First-principles data

compound	symmetry	functional	r2SCAN resistivity of a square wire of width 8 nm at room temperature, including any spin-orbit correction [μΩ·cm]	electron Drude lifetime τ_D at room temperature from r2SCAN, with spin–orbit correction if any [fs]	phonon contribution to the resistivity at 77 K from Ziman's formula with the r2SCAN functional and any spin-orbit coupling (SOC) correction [μΩ·cm]	Drude plasma frequency from r2SCAN, SOC-corrected where applicable [eV]	relative temperature coefficient of the electron-phonon resistivity, d(ln ρ)/dT, at room temperature [% per K]	maximum-to-minimum directional resistivity ratio from r2SCAN with any spin-orbit coupling correction
La₄Mg₃Rh₂	P2/m	r²SCAN	73.2	7.7	19.53	2.63	0.343	2.87